C49 TiSi2, (001) surface, 7.1 Å film by DFT-LDA (remark: doubtful: it includes the strain energy of another functional's geometry) → surface energy γ 1.97 J m⁻²
AlCu (P4/mmm), (110) surface, 5.9 Å film by PET-OMAD-S (machine-learned potential) → surface energy γ 1.27 J m⁻²